Computed values

When magnesium-doped ZrO2, monoclinic P21/c polymorph, 3.12% cation-site substitution, 1.56% of O sites vacant as compensation (in-plane cell vectors of the polar phase's (111) plane scaled by +1% biaxial strain, own orientation of lowest energy, one special quasi-random Zr31MgO63 cell) is calculated with PBEsol (remark: not checked against measurements; the monoclinic phase is strongly distorted), the orientationally averaged static dielectric constant, clamped cell is 22.5, the ε_⊥ at constant strain (long axis ≈55°, twofold axis ≈55° to the film normal, normal within the obtuse monoclinic angle) is 22.9, the one third of the trace of the optical dielectric tensor is 5.42, the lowest principal low-frequency permittivity at constant strain, electronic plus ionic is 21.3, the intermediate principal static κ at fixed strain is 22.7 and the greatest principal value of the static relative permittivity tensor at zero strain change is 23.6.

When a titanium-for-zirconium substitution (Ti_Zr) in monoclinic zirconium(IV) oxide (lowest formation energy configuration for each q) is calculated with HSE06 (remark: not checked against measurements), the Ω_rel for q = -1 with E_F at the valence-band maximum is -2.3 Å^3 and the relaxation volume at charge -1, Fermi level at the bottom of the conduction band is -1.8 Å^3.

When the dissociation of adsorbed MoOI into adsorbed MoI and O on Mo(321) is calculated with optB88-vdW//rev-vdW-DF2 (remark: this method puts whole depositions too far uphill), the reaction energy for separately adsorbed reactants and products is 0.06 eV.

When an O atom (bonded to 2 In and 1 Zn; 3.67 Å from the defect) at an O vacancy holding one H (charge -1; as H on metal; the missing O was bonded to 1 In, 1 Ga and 2 Zn; nearest metals Zn at 1.7 Å, Ga at 2.0 Å, Zn at 2.3 Å, In at 2.5 Å and Zn at 3.2 Å) in InGaZnO4 in a low-density amorphous state at 4.75 g/cm³ is calculated with r2SCAN (remark: such values missed their lab check; a learned potential made the glass; it may ionize in a larger cell; metals trap two of the electrons, and in HSE06 such forms are almost never as stable as charge +1), the NQCC C_Q for ¹⁷O is -5.44 MHz and the EFG asymmetry parameter η is 0.86.

We ran r2SCAN on HSE06 geometries on a silicon interstitial (Si_i) in diamond cubic elemental silicon (charge +1, spin 1/2, about C3v symmetry, nucleus: Si with 4 Si at 2.35 to 2.39 Å, 5.19 Å from the atom with the most spin) (remark: this charge is never the stable one) and found that its Voronoi spin population of the atom is 0.017 electrons.

When the gas-phase dissociative ionization e⁻ + AlH2(NMe3) → AlH(NMe3) + H⁺ + 2 e⁻ is calculated with B2GP-PLYP-D3(BJ)//ωB97X-D3(BJ) (remark: not checked against measurements), the reaction threshold energy from thermochemistry at 0 K is 16.09 eV.

We ran r2SCAN on the recoil ejection of OH from the surface of α-quartz SiO2(10-10) with 7.6 vicinal silanols per nm² (T = 0 K, supercell area 1.31 nm², outward normal recoil of the whole OH species, with its O atom 0.01 Å deeper than the topmost atom and 1 O–Si bond to the surface) and found that its interatomic distance in the O–Si bond to the surface before momentum transfer is 1.62 Å, its O-H bond length within the group (before the kick) is 0.98 Å, its Q_Bader(group) before recoil is -0.80 e, its Bader effective charge of the struck oxygen atom before momentum transfer is -1.51 e and its pre-recoil average Bader net charge of the silicon atoms bonded to it is 3.22 e.

We ran ωB97X-D3(BJ) on gaseous Bi(SiH3) (name: (silyl)bismuth) and found that its distance between Bi and Si is 2.601 Å.

We ran r2SCAN+rVV10 on the reaction Si-C + H2O → Si-OH + H-C of one molecule with one Si-C bond in amorphous SiOCN with 11% H (modelled as Si40O40N18C10H14) (at one 1.98 Å bond picked for a low transition state and for a low product, with the attacked Si bonded to 2 O, 1 N and 1 C, and the leaving C to 2 H and 2 Si at angles of 97°, 109° and 140° to the bond) (remark: not checked against measurements; the glass is a bond-switching model) and found that its ΔE(free molecule + empty glass → pre-reaction complex) is -0.67 eV.

We ran r2SCAN+rVV10 on the reaction Ru(tmm)(CO)3 → C7H5O3Ru* + H* (by C-H scission; Ru(tmm)(CO)3 = tricarbonyl(trimethylenemethane)ruthenium) at a full inhibitor layer of 1,3-dimethylimidazol-2-ylidene (bound by IMe → C5H7N2* + ½ H2; 3.8 per nm²), less one molecule per cell, on Ru(0001) (clean surface) (A = 1.57 nm² per cell) and found that its Bader charge on the reacting Ru atom in the transition state is 0.10 e, its Bader charge on the reacting C atom in the transition state is -0.36 e and its Bader charge on the reacting H atom in the transition state is -0.03 e.

When an oxygen interstitial adjacent to hydrogen in an interstitial position (O_i–H_i) in monoclinic hafnium(IV) oxide (lowest formation energy configuration for each q) is calculated with DD-r2SCAN (remark: not checked against measurements), the transition level ε(+1/−1) measured from the VBM is 2.45 eV, the pressure coefficient of the (+1/-1) transition level relative to the valence band maximum is 11 meV/GPa and the d(E_C − E_T)/dp, +1/-1 level is -3 meV/GPa.

When an O atom (bonded to 2 Ga and 2 Zn; 3.19 Å from the defect) at interstitial H (charge +1; as a hydroxyl; nearest metals Zn at 2.4 Å, Ga at 2.6 Å, Ga at 2.6 Å, Zn at 2.8 Å and Zn at 2.8 Å) in amorphous Ga-Zn-O with Ga:Zn = 5:1 is calculated with r2SCAN (remark: such values missed their lab check; a learned potential made the glass), the NQCC C_Q for ¹⁷O is 3.50 MHz and the EFG asymmetry parameter η is 0.62.